DFT results

amorphous In-Ga-Zn oxide (In:Ga:Zn = 2:1:1), O atom (bonded to 1 In and 2 Ga; 3.35 Å from the defect) at an O vacancy (charge +2; the missing O was bonded to 1 In, 1 Ga and 2 Zn; nearest metals Zn at 1.9 Å, Ga at 2.0 Å, In at 2.0 Å, Zn at 2.7 Å and Zn at 3.7 Å); DFT (r2SCAN) (remark: not checked against measurements; a learned potential made the glass; includes a lasting rearrangement of the glass; without the cell's charged background, about 0.2 eV higher per unit of positive charge; with the core hole its sign may differ); initial-state chemical shift of the O 1s binding energy from its mean in the defect-free film: 0.17 eV; defect-induced initial-state shift in the O 1s binding energy of the same atom: -0.06 eV
cleavage of the Si–O bond in Si(CH3)3-OSiH3, a molecular model of low-k organosilicate glass, by the H2F3⁻ ion in water, 3 further explicit waters, etchant at 1 mol/L, direct path with no adduct; r²SCAN-D4/SMD//B3LYP-D4 (remark: this method missed its lab check; the change with temperature is unreliable); base-10 logarithm of the per-bond Eyring rate in s⁻¹ at 80 °C and an etchant concentration of 1 mol L⁻¹: -0.4
Ce-substituted Pca2₁ HfO2, 18.8% of cation sites, stress-free, one quasi-random Hf26Ce6O64 cell, uniform polarization reversal through the tetragonal structure; DFT (LDA) (remark: the same calculation in r2SCAN+rVV10 missed its lab check; real films switch at far lower fields); intrinsic coercive field from the maximum slope of the switching path, forward: 8.8 MV/cm; E_c (intrinsic, max. path slope, backward): 7.8 MV/cm
IrF6* + BH2* → IrF5* + BH2F* on Ir(211); r²SCAN+rVV10//rev-vdW-DF2 (remark: the same calculation in rev-vdW-DF2 missed its lab check; DFT didn't follow the whole path; further bonds break past the saddle); E_TS − E_IS, with the reactants adsorbed separately as the initial state: 0.51 eV
dissociative electron ionisation of an isolated SnClBr3 molecule into SnClBr2⁺, atomic bromine and 2 outgoing electrons; B2GP-PLYP-D3(BJ)//ωB97X-D3(BJ) (remark: not checked against measurements); thermodynamic energy threshold E_thr at 0 K: 11.32 eV
reaction TaCp(CO)4(g) + 2 SiH3N(CH3)2(g) → TaSi2(s) + 2 CH3NCH2(g) + 5/3 CH3CCH(g) + 4 CO(g) + 19/6 H2(g); ωB97M-V with measured sublimation enthalpies and rev-vdW-DF2's formation energy of the solid (remark: this method missed its lab check); ΔH_298K for the reaction: 5.04 eV
wurtzite AlN doped with 16.7% Y on the cation sites, (0001) film at +3% biaxial strain, one quasi-random Al40Y8N48 cell; DFT (r2SCAN) (remark: the same calculation in r2SCAN+rVV10 missed its lab check); thickness-extensional coupling factor squared, k_t²: 16.5 %
reaction Ru(Me-amd)2(CO)2* + O* → Ru(CH3NC(CH2)NCH3)(Me-amd)(CO)2* + OH* on Ru(10-11), Me-amd: N,N'-dimethylacetamidinate; harmonic transition-state theory on r²SCAN+rVV10//rev-vdW-DF2 (remark: the same calculation in rev-vdW-DF2 missed its lab check on barriers; the barrier may be too low, as DFT didn't follow the whole path); log₁₀(k_1/s⁻¹), forward step, per site with θ = 1 for each adsorbed reactant, T = 200 °C: 1.0; log₁₀(k_1/s⁻¹), forward step, per site with θ = 1 for each adsorbed reactant, T = 300 °C: 3.0; log₁₀(k_1/s⁻¹), forward step, per site with θ = 1 for each adsorbed reactant, T = 400 °C: 4.5; common logarithm of the rate constant of the back reaction in s⁻¹ per site, at 300 °C and unit coverages: 2.5
perovskite PrScO3, stress-free, space group Pnma, pseudocubic axes a ≤ b ≤ c, single domain at 0 K and fixed strain; DFT-PBEsol; lowest principal static dielectric constant: 23.5; second-largest eigenvalue of the total (electronic + ionic) dielectric tensor: 25.2; ε_static (largest eigenvalue): 27.3
scandium trialuminide [Pm-3m, cubic], off-center Co on the Sc site; DFT-PBEsol (remark: not checked against measurements; it's magnetic in only some functionals); defect formation energy relative to the lowest-energy Co site at the Al-rich limit where a native defect becomes spontaneous: 0.00 eV; defect formation energy relative to the lowest-energy Co site at the Sc-rich limit where a native defect becomes spontaneous: 2.77 eV; relative formation energy of Co (most stable site = 0) at chemical potentials midway between the two limits: 1.08 eV
4H-silicon carbide [P63mc, hexagonal], Co interstitial defect (Co_i), net spin 1 μB at charge 0 and 0 μB at charge -1; hybrid DFT (HSE06) (remark: one charge is never the lowest (negative U); from an extrapolated curve; such barriers missed their lab check, and real ones can be far lower); classical hole trapping barrier from configuration-coordinate potential energy curves, defect charge -1 before capture: 2.27 eV
vanadium [Im-3m, cubic], CTB on (112), after sliding sideways from the ideal structure, under 3% tensile strain along the plane's normal, counting the work against that constant stress; RPBE on r²SCAN geometries (remark: not checked against measurements); planar fault energy: 209 mJ/m²
α-quartz SiO2 [P3221], C on Si's site next to interstitial H, charge 0, spin 1/2, about C1 symmetry, nucleus: C with 3 O at 1.33 to 1.38 Å, part of the defect and with the most spin; DD-PBE0 on HSE06 geometries (remark: this charge is never the stable one); A_iso(¹³C): 501 MHz; b(¹³C) (where A∥ = a + 2b): 73.3 MHz; Voronoi atomic spin population ρ: 0.691 electrons
C substituting for one Co atom at a depth of 0.7 Å in Si-terminated CoSi2(111); BEEF-vdW on rescaled rev-vdW-DF2 geometries (remark: the same calculation in rev-vdW-DF2 missed its lab check on pure metals; the thin clean slab is slightly more stable with its upper planes slid); energy of substituting carbon from gaseous CH4 less 2 H2 for cobalt, with the removed atom going to ferromagnetic solid cobalt: 4.00 eV; ΔE_seg (this site minus the equivalent site at 3.8 Å depth): -0.34 eV
otherwise clean Si(001)-2×1, with one Ga atom just under the site, reaction H* + H* → H2(g) (recombinative desorption) at the two atoms of one dimer (Si-H and Si-H), 2.36 nm² cell; transition-state theory on r²SCAN+rVV10 (remark: this method missed its lab check on barriers); log10(k/s⁻¹) at 400 °C: -4.9; log10(k/s⁻¹) at 600 °C: -0.7; log10(k/s⁻¹) at 800 °C: 2.0; log10(k/s⁻¹) at 1000 °C: 3.8
PdY [Cmcm, orthorhombic]; PBEsol + Boltzmann transport (remark: the same calculation in r2SCAN missed its lab check); a-axis phonon-limited resistivity at 295 K: 14.2 μΩ·cm; electrical resistivity due to phonon scattering at 295 K, current along b: 24.4 μΩ·cm; phonon-limited electrical resistivity along c at 295 K: 10.2 μΩ·cm; average electrical resistivity over crystal directions at 295 K, phonon scattering only: 14.3 μΩ·cm
NH3(a) + O(a) → NH2(a) + OH(a) step at the silicon-terminated (011) plane of PtSi (indexed with b < a < c); optB88-vdW//rev-vdW-DF2 (remark: the same calculation in rev-vdW-DF2 missed its lab check; the surface itself rearranges; no saddle, as the path falls straight to the products; the top lies below the separated reactants or products); barrier along the proposed path, relative to the separately adsorbed reactants: -0.28 eV
a-Zn2SiO4, reaction Si-O + HF → Si-F + H-O of one molecule with one Si-O bond, at one 1.6 Å bond picked for a low transition state, with the attacked Si bonded to 4 O, and the leaving O to 1 Si and 1 Zn at an angle of 109° to the bond; r²SCAN on r²SCAN+rVV10 geometries (remark: not checked against measurements; a learned potential made the glass; other bonds change too; the search is unsure in glasses with a metal; the molecule is no longer intact at the start); energy of the molecular precursor state relative to the gas-phase molecule plus the empty glass: -1.07 eV
gaseous RhCl(CO)2, 10 Pa in 100 Pa of N2; ωB97M(2)//PBE0-D3(BJ) (remark: not checked against measurements); log10 of the fraction of formula units in monomeric form at equilibrium at 100 °C: -11.4; log10 of the fraction of formula units in monomeric form at equilibrium at 200 °C: -7.5; log10 of the fraction of formula units in monomeric form at equilibrium at 300 °C: -4.9; log10 of the fraction of formula units in monomeric form at equilibrium at 400 °C: -3.1
bare α-Al2O3(0001), reaction AlCl3(NH3)* + NH3(g) → AlCl3(NH3)2* at a top Al atom (originally bonded to 3 O), 1.37 nm² cell; ωB97M-V//r²SCAN+rVV10 (remark: not checked against measurements; a state may be metastable); ligand uptake energy (negative = exothermic): -1.30 eV
clean Cu(100), ordered monolayer of the carboxylic acid C19H38O2 (R-COOH → RCOO* + ½ H2, R = octadecyl), 5.26 molecules per nm², 2 per cell; optB88-vdW on rev-vdW-DF2 geometries (remark: this kind of calculation missed its lab check; such changes were mostly too negative; noisy by about 0.05 eV); change in work function after coating (Δφ): -0.77 eV
amorphous TiO2 with 4.1 OH per nm², reaction C4H10O3P* + H2 → BuPO3H2 + H* at a full inhibitor layer of butylphosphonic acid (bound by BuPO3H2 + OH* → PC4H10O3* + H2O; 3.4 per nm²), 1.46 nm² cell, gas at 10 Pa; transition-state theory on HSE06-D3(BJ)//r²SCAN+rVV10 (remark: r2SCAN+rVV10 missed its lab check on layers' densities and losses; a lower path may exist; no saddle was found; one patch of a glass that a learned potential made); log10 of the reactive sticking probability at 250 °C: -27.2
SrPdGa3 [Cmcm], r2SCAN structure, axes c < a < b; LAK + Boltzmann transport with a constant relaxation time (remark: the same calculation in r2SCAN missed its lab check on Hall coefficients for a constant mean free path; a component's sign depends on the scattering that is assumed); ordinary low-field Hall coefficient R_H for B ∥ a at 295 K (negative for electrons): 2.01 ×10⁻¹⁰ m³/C; ordinary low-field Hall coefficient R_H for B ∥ b at 295 K (negative for electrons): 0.497 ×10⁻¹⁰ m³/C; weak-field ordinary Hall constant at 295 K for a c-axis field (positive if hole-like): -2.27 ×10⁻¹⁰ m³/C; direction-averaged ordinary low-field Hall coefficient R_H at 295 K (negative for electrons): 0.079 ×10⁻¹⁰ m³/C
single gas-phase pair of neutral C and Cd atoms, lowest electronic state found, classical scattering by the repulsive part of the potential, by centre-of-mass energy; scalar-relativistic PBE0 (remark: not checked against measurements); cross section for momentum transfer at an energy of 100 eV: 2.59 Å²; cross section for momentum transfer at an energy of 300 eV: 1.50 Å²; cross section for momentum transfer at an energy of 1000 eV: 0.734 Å²; cross section for momentum transfer at an energy of 3000 eV: 0.320 Å²